{"compound": "Y6Ge3TeS2", "space_group": "C2/m", "method": "r²SCAN+rVV10", "Im ε_inter at ħω = 0.5 eV": 15, "Im ε_inter at ħω = 0.75 eV": 14, "Im ε_inter at ħω = 1 eV": 14, "Im ε_inter at ħω = 1.25 eV": 14, "Im ε_inter at ħω = 1.5 eV": 12, "Im ε_inter at ħω = 2 eV": 9.9}
{"compound": "Nb3GaN", "space_group": "Cmcm", "method": "DFT (r2SCAN)", "Im ε_inter at ħω = 0.5 eV": 48, "Im ε_inter at ħω = 0.75 eV": 38, "Im ε_inter at ħω = 1 eV": 38, "Im ε_inter at ħω = 1.25 eV": 32, "Im ε_inter at ħω = 1.5 eV": 33, "Im ε_inter at ħω = 2 eV": 26}
{"compound": "Ag5Zn6", "space_group": "Immm", "method": "DFT (r2SCAN)", "Im ε_inter at ħω = 3 eV": 7.1, "Im ε_inter at ħω = 5 eV": 3.4}
{"compound": "Pd5AuIn2", "space_group": "Pbam", "method": "DFT (r2SCAN)", "Im ε_inter at ħω = 3 eV": 10, "Im ε_inter at ħω = 5 eV": 5.4}
{"compound": "ThCr2Si2-type BaPd2As2", "method": "DFT (r2SCAN)", "Im ε_inter at ħω = 3 eV": 5.4, "Im ε_inter at ħω = 5 eV": 6.6}
{"compound": "ZrGa", "space_group": "Cmcm", "method": "DFT (r2SCAN)", "Im ε_inter at ħω = 0.5 eV": 24, "Im ε_inter at ħω = 0.75 eV": 28, "Im ε_inter at ħω = 1 eV": 23, "Im ε_inter at ħω = 1.25 eV": 20, "Im ε_inter at ħω = 1.5 eV": 19, "Im ε_inter at ħω = 2 eV": 14}
{"compound": "Pd3Cu4Au2", "space_group": "C2/m", "method": "DFT (r2SCAN)", "Im ε_inter at ħω = 0.5 eV": 48, "Im ε_inter at ħω = 0.75 eV": 42, "Im ε_inter at ħω = 1 eV": 30, "Im ε_inter at ħω = 1.25 eV": 25, "Im ε_inter at ħω = 1.5 eV": 22, "Im ε_inter at ħω = 2 eV": 16}
{"compound": "BaPdScS3", "space_group": "Cmcm", "method": "DFT (r2SCAN)", "Im ε_inter at ħω = 0.5 eV": 11, "Im ε_inter at ħω = 0.75 eV": 11, "Im ε_inter at ħω = 1 eV": 3.1, "Im ε_inter at ħω = 1.25 eV": 1.3, "Im ε_inter at ħω = 1.5 eV": 1.8, "Im ε_inter at ħω = 2 eV": 2.6}
{"compound": "La2AuZn3", "space_group": "Pmm2", "method": "DFT (r2SCAN)", "Im ε_inter at ħω = 3 eV": 6.2, "Im ε_inter at ħω = 5 eV": 7.1}
{"compound": "TaGa2", "space_group": "I4_1/amd", "method": "DFT (r2SCAN)", "Im ε_inter at ħω = 3 eV": 15, "Im ε_inter at ħω = 5 eV": 14}
{"compound": "SrCaAu4", "space_group": "Immm", "method": "DFT (r2SCAN)", "Im ε_inter at ħω = 0.5 eV": 22, "Im ε_inter at ħω = 0.75 eV": 12, "Im ε_inter at ħω = 1 eV": 5.7, "Im ε_inter at ħω = 1.25 eV": 6.0, "Im ε_inter at ħω = 1.5 eV": 9.2, "Im ε_inter at ħω = 2 eV": 12}
{"compound": "Cu2PdAl", "space_group": "F-43m", "method": "DFT (r2SCAN)", "Im ε_inter at ħω = 3 eV": 4.2, "Im ε_inter at ħω = 5 eV": 6.2}
{"compound": "A15 Nb3Bi", "method": "DFT (r2SCAN)", "Im ε_inter at ħω = 0.5 eV": 95, "Im ε_inter at ħω = 0.75 eV": 56, "Im ε_inter at ħω = 1 eV": 41, "Im ε_inter at ħω = 1.25 eV": 35, "Im ε_inter at ħω = 1.5 eV": 38, "Im ε_inter at ħω = 2 eV": 30}
{"compound": "TiFePd4", "space_group": "Cmmm", "method": "DFT (r2SCAN)", "Im ε_inter at ħω = 3 eV": 18, "Im ε_inter at ħω = 5 eV": 6.2}
{"compound": "CaLa3Co", "space_group": "Pm-3m", "method": "DFT (r2SCAN)", "Im ε_inter at ħω = 0.5 eV": 85, "Im ε_inter at ħω = 0.75 eV": 66, "Im ε_inter at ħω = 1 eV": 33, "Im ε_inter at ħω = 1.25 eV": 20, "Im ε_inter at ħω = 1.5 eV": 19, "Im ε_inter at ħω = 2 eV": 17}
{"compound": "MgNi2RhN", "space_group": "P4/mmm", "method": "DFT (r2SCAN)", "Im ε_inter at ħω = 3 eV": 9.8, "Im ε_inter at ħω = 5 eV": 6.4}
{"compound": "InGeTe", "space_group": "R-3m", "method": "r²SCAN+rVV10", "Im ε_inter at ħω = 0.5 eV": 1.1, "Im ε_inter at ħω = 0.75 eV": 1.0, "Im ε_inter at ħω = 1 eV": 1.8, "Im ε_inter at ħω = 1.25 eV": 2.4, "Im ε_inter at ħω = 1.5 eV": 2.6, "Im ε_inter at ħω = 2 eV": 4.4}
{"compound": "Au4GeBi", "space_group": "F-43m", "method": "DFT (r2SCAN)", "Im ε_inter at ħω = 0.5 eV": 31, "Im ε_inter at ħω = 0.75 eV": 44, "Im ε_inter at ħω = 1 eV": 49, "Im ε_inter at ħω = 1.25 eV": 40, "Im ε_inter at ħω = 1.5 eV": 31, "Im ε_inter at ħω = 2 eV": 21}
{"compound": "Nb2Ni2Al", "space_group": "Cmmm", "method": "DFT (r2SCAN)", "Im ε_inter at ħω = 3 eV": 20, "Im ε_inter at ħω = 5 eV": 10}
{"compound": "SrCaZn2", "space_group": "P4/mmm", "method": "DFT (r2SCAN)", "Im ε_inter at ħω = 0.5 eV": 71, "Im ε_inter at ħω = 0.75 eV": 35, "Im ε_inter at ħω = 1 eV": 14, "Im ε_inter at ħω = 1.25 eV": 8.8, "Im ε_inter at ħω = 1.5 eV": 7.0, "Im ε_inter at ħω = 2 eV": 12}
{"compound": "MgZrIr2", "space_group": "Fm-3m", "method": "DFT (r2SCAN)", "Im ε_inter at ħω = 3 eV": 12, "Im ε_inter at ħω = 5 eV": 13}
{"compound": "La2ScCu3Ge4", "space_group": "P-4m2", "method": "DFT (r2SCAN)", "Im ε_inter at ħω = 0.5 eV": 33, "Im ε_inter at ħω = 0.75 eV": 30, "Im ε_inter at ħω = 1 eV": 20, "Im ε_inter at ħω = 1.25 eV": 21, "Im ε_inter at ħω = 1.5 eV": 22, "Im ε_inter at ħω = 2 eV": 20}
{"compound": "Y5MgSe6", "space_group": "C2/m", "method": "DFT (r2SCAN)", "Im ε_inter at ħω = 3 eV": 1.2, "Im ε_inter at ħω = 5 eV": 6.3}
{"compound": "Ca2Ag3Sn2", "space_group": "C2/m", "method": "DFT (r2SCAN)", "Im ε_inter at ħω = 0.5 eV": 43, "Im ε_inter at ħω = 0.75 eV": 25, "Im ε_inter at ħω = 1 eV": 24, "Im ε_inter at ħω = 1.25 eV": 24, "Im ε_inter at ħω = 1.5 eV": 27, "Im ε_inter at ħω = 2 eV": 18}